Calculated properties

B4TaZr in P6/mmm | r2SCAN meta-GGA | avg. Bader charge (Zr): 1.58 e | avg. Bader charge (Ta): 1.56 e | avg. Bader charge (B): -0.79 e
AsCLi2O7V in P2_1/m | r2SCAN meta-GGA | ΔE_hull: 80 meV per atom | energy of cohesion: 5.11 eV/atom | calculated density: 3.15 g/cc